Simulation summary

K2PbIn2O6 (space group C2/m) was studied in r²SCAN, where its mean atomic volume equals 16.1 A^3/atom.
Cu₃Si (tricopper silicide) (space group Cmmm) was studied in r²SCAN, where its mean atomic volume equals 11.7 A^3/atom.
Li2AgNbS4 (space group Pmn21) was studied in r²SCAN, where its mean atomic volume equals 22.3 A^3/atom.
Within r²SCAN, Cu1 Li3 Np2 Se6 (space group C2/m) is found to have a mean atomic volume of 22.2 A^3/atom.